DFT results

transition-state theory on PBE0-D3(BJ) on r2SCAN+rVV10 geometries run on amorphous TiO2, one triplet O2 molecule (remark: not checked against measurements; a learned potential made the glass; the search can miss sites where the gas takes an electron or reacts; uncertain by an order of magnitude or more; a real film may be far more permeable; in some cells what the saddle joins is unconfirmed, or the gas is partly an ion, which semilocal DFT favours, or some of the gas's spin passes to the glass, or the barrier is only a lower bound for its path, or a lower path may be missing, or the top is approximate, as no saddle converged) finished: log10 permeability in mol/(m s Pa) at 25 °C (dilute-gas limit, median of 5 cells) = -82.5, log10 permeability in mol/(m s Pa) at 200 °C (dilute-gas limit, median of 5 cells) = -57.8, log10 permeability in mol/(m s Pa) at 400 °C (dilute-gas limit, median of 5 cells) = -45.2
transition-state theory on r2SCAN+rVV10 run on a-Na2Si2O5, one H2O molecule, at one cell's bottleneck, in a ring of 4 Na, 2 Si and 6 O atoms, centred 0.4 Å from the nearest atom of the undisturbed glass, closest contact H to O 1.60 Å (remark: not checked against measurements; a learned potential made the glass; bonds of the glass change; for the intact gas, which may also react with the glass; a lower path may be missing; uncertain by an order of magnitude or more; a real film may be far more permeable) finished: common logarithm of that cell's permeation coefficient in mol/(m s Pa) for a dilute gas at 200 °C = -18.7, common logarithm of that cell's permeation coefficient in mol/(m s Pa) for a dilute gas at 400 °C = -17.9